{"compound": "orthorhombic BeCd2Zn2Se5", "space_group": "Imm2", "method": "PBEsol", "lowest zone-centre optic mode frequency (negative when imaginary) [1/cm]": 36.83}
{"compound": "tetragonal Al4N3P", "space_group": "I-42m", "method": "LDA", "remark": "doubtful: it includes the strain energy of another functional's geometry", "enthalpy of formation [eV atom⁻¹]": -1.4}
{"compound": "SnSiGe2", "space_group": "P3m1", "system": "+4.5% uniaxial strain along [1-100], other dimensions held", "method": "PBEsol", "E_strained − E_unstrained [meV per atom]": 17.47, "tension-positive uniaxial stress [GPa]": 4.687}
{"compound": "hexagonal MnSn", "space_group": "P6/mmm", "method": "r²SCAN", "average volume per atom [Å3/atom]": 19}